DFT results

| Crystal | Symmetry | System | Method | Result |
|---|---|---|---|---|
| Ir4Co | C2/m | neutral C interstitial, 30-atom cell | r²SCAN+rVV10 | density of states within about 0.4 eV of the Fermi level 0.864 states/eV per atom; spin polarisation near the Fermi level -11.06 %; net spin moment of the cell 13.82 μB; largest spin moment on one atom 1.975 μB |
| AlB2 (aluminum diboride) | P6/mmm, #191 | Au substituting for Al, with 12.5% gold | HSE06 | density of states within about 0.4 eV of the Fermi level 0.130 states/eV per atom |